DFT results

## monoclinic TiPtTe4 (P2/m, monoclinic)
PBEsol+DMFT results
largest lasting magnetic moment of any d shell in the paramagnetic regime: 0.280 μ_B
maximum instantaneous local moment of a d shell: 1.549 μ_B
quasi-particle mass in units of the bare band mass: 1.210

## tetragonal ZrFe4Al8 (I4/mmm, tetragonal), at 5 GPa
PBEsol+DMFT results
largest lasting magnetic moment of any d shell in the paramagnetic regime: 0.887 μ_B
maximum instantaneous local moment of a d shell: 1.856 μ_B
quasi-particle mass in units of the bare band mass: 2.386